First-principles data

With one-shot HSE06 on r2SCAN+rVV10 orbitals and geometries, we obtain for a free-standing (010) slab of polar orthorhombic (Pca21) Hf0.5Zr0.5O2 with 6 cation layers (polar axis c, Hf and Zr in alternate planes, in-plane lattice relaxed, with areas as cut, bare) (remark: not checked against measurements) a γ_surf (mean of both faces) of 1.81 J/m2, a ΔE vs. bulk monoclinic (P21/c) of 566.9 meV per cation and a total energy of the corresponding bulk phase relative to the bulk m-phase (P21/c) of 66.1 meV per cation.

With LDA on r2SCAN+rVV10 geometries, we obtain for a free-standing (100) slab of polar orthorhombic (Pca21) HfO2 with 6 cation layers (peroxide-type oxygen adsorption on both sides, 1 O per side per 25 Å² cell, polar c-axis) (remark: not checked against measurements) a γ_surf (mean of both faces, relative to the crystal and free O2 at 0 K) of 1.67 J/m2, an E_rel w.r.t. monoclinic P21/c bulk and O2(g) at 0 K of 487.1 meV per cation, a total energy of the corresponding bulk phase relative to the bulk m-phase (P21/c) of 48.6 meV per cation, an energy of the peroxide-bearing film minus that of the bare film and the O2 consumed, per added O of -0.384 eV and a magnitude of the vacuum-level step across the film of 0.00 eV.

With r2SCAN+rVV10, we obtain for an m-ZrO2 (001) slab in vacuum (P21/c, 2 cation layers) (27 Å² surface cell, 2 × (one O swapped for 2 F) on each of the top and bottom faces) (remark: not checked against measurements) a γ_surf (mean of both faces, relative to the crystal and free HF and H2O at 0 K) of -1.00 J/m2, an E_rel w.r.t. bulk monoclinic P21/c, HF(g) and H2O(g) at 0 K of -839.2 meV per cation, an oxygen-to-fluorine substitution energy of the bare film per O replaced by 2 F (reactant HF, byproduct H2O, negative if favorable) of -2.533 eV, a magnitude of the vacuum-level step across the film of 0.00 eV and a change in ionization potential relative to the bare film (from the bulk VBM, averaged over both surfaces) of 2.49 eV.

With r2SCAN+rVV10, we obtain for the 4-cation-layer free-standing (001) slab of α-PbO2-structured SnO2 (Pbcn) (indices in the a, b, c = 4.7, 5.7, 5.2 Å setting, adsorbate-free) (remark: not checked against measurements; it may have no barrier to the lower form; only metastable) a γ_surf (mean of both faces) of 1.90 J/m2, an E − E_bulk(rutile, P42/mnm) of 844.1 meV per cation, an E − E_min (E_min: lowest energy found for this film) of 32 meV per cation and a magnitude of the vacuum-level step across the film of 0.19 eV.